DFT results

formula; system; theory; remark; log10 of the elementary-step rate per free surface site in s⁻¹ from the gas at p = 1 Torr and T = 25 °C; log10 of the elementary-step rate per free surface site in s⁻¹ from the gas at p = 1 Torr and T = 250 °C; log10 of the elementary-step rate per free surface site in s⁻¹ from the gas at p = 1 Torr and T = 600 °C; log10 of the elementary-step rate constant in s⁻¹ from the adsorbed state at T = 25 °C; log10 of the elementary-step rate constant in s⁻¹ from the adsorbed state at T = 250 °C; log10 of the elementary-step rate constant in s⁻¹ from the adsorbed state at T = 600 °C
α-cristobalite SiO2(101) at a single-silanol coverage of 4.9 groups/nm²; "etch step (*O)SnF3 + HF(g) → *OH + SnF4(g) (HF breaking the last Sn-O back bond; once the site has reacted with 2 HF; Sn in place of the reacting Si atom; the site also has a dative bond to *OH), simulation cell of 1.63 nm²"; transition-state theory on HSE06-D3(BJ)//r2SCAN+rVV10 with a ωB97M-V cluster correction; "r2SCAN+rVV10 missed its lab check on barriers; the products lie above the transition state; this method's largest rise lies between other states"; -2.5; -0.4; 0.7; -1.7; 4.4; 7.7